Q: What does r²SCAN give for In7P4As3 (space group R3m) (R3m order with 14% unlike pairs)?
A: The energy relative to the R3m order with 29% unlike pairs is -0.128 meV/atom.